Simulation summary

At the r²SCAN level, alpha-Ca (+3% uniaxial strain along [111]) shows a computed E_gap of 0.00 eV. As measured, unstrained Ca (fcc, Fm-3m) has a band gap of 0 eV (a metal, no gap).